monoclinic CoZnF$_4$ (space group C2/c); r2SCAN+U; electron DOS mass m$_{de}$ 0.52 m_0; CB effective density of states at 300 K 9.4e+18 cm⁻³; energy separation to the next conduction band of the same spin 0.45 eV; effective mass (holes) 16 m_0; valence-band density-of-states effective mass 12 m_0; N$_v$ at 300 K 1.1e+21 cm⁻³
BaSrFe4O8 (space group Cmc21); r2SCAN+U; electron DOS mass m$_{de}$ 18 m_0; CB effective density of states at 300 K 2e+21 cm⁻³; energy separation to the next conduction band of the same spin 0.00 eV; effective mass (holes) 9.2 m_0; valence-band density-of-states effective mass 8.7 m_0; N$_v$ at 300 K 6.5e+20 cm⁻³